First-principles data

We ran r2SCAN+rVV10 on the (100) surface of NO2 in P21/m, #11 and found that its ionization potential is 6.5 eV. We ran HSEsol on Rb3MgInSn3 in P212121, #19 and found that its formation energy is -0.2 eV per atom.